Te on S's site beside a vacancy of S across the layer in free-standing monolayer 2H-MoS2 was studied in rev-vdW-DF2 (remark: not checked against measurements), where its binding energy Eb (positive if bound) for neutral defects equals -0.16 eV.

Within rev-vdW-DF2, Re on Mo's site beside O on Te's site in free-standing monolayer 2H-MoTe2 (remark: not checked against measurements) is found to have a binding energy Eb (positive if bound) for neutral defects of -0.08 eV.

Interstitial Al in PdAl [P213] was studied in r2SCAN (remark: not checked against measurements; its lowest form is Al on Pd's site plus Pd interstitial), where its binding energy Eb (positive if bound) for Al on Pd's site and Pd interstitial equals 1.24 eV.

Within r2SCAN+rVV10, Hf on W's site beside O on Se's site in free-standing monolayer 2H-WSe2 (remark: not checked against measurements) is found to have a binding energy Eb (positive if bound) for neutral defects of 0.48 eV.